Compound & System & Theory & Remark & Reaction energy of the ligand's uptake [eV] \\
\hline
fluorinated m-ZrO2(-111) with 18.0 F/nm² & reaction Zr(NMe2)3* + F* + HNMe2(g) → Zr(NMe2)4* + HF(g) at a top Zr atom (originally bonded to already come out onto the surface, 6.4 Å from its site, and has 6 F), with surface reconstruction, 1.33 nm² surface cell & RPBE//r²SCAN+rVV10 & not checked against measurements; a state may be metastable; includes a rearrangement of the surface; the surface has many rebuilt forms, and lower ones may exist; the surface is metastable, as it has a lower form & 2.81 \\
Cl-terminated (-111) surface of monoclinic HfO2 with 9.2 Cl atoms per nm² & reaction Hf(hfac)2* + Cl* + Hhfac(g) → Hf(hfac)3* + HCl(g) at a top Hf atom (originally bonded to 4 O and 3 Cl), in-plane supercell area: 1.31 nm2 & HSE06-D3(BJ)//r²SCAN+rVV10 & not checked against measurements; a state may be metastable; crowded by its periodic images; includes the strain of a crowded layer; may include a rearrangement of the surface & 0.00 \\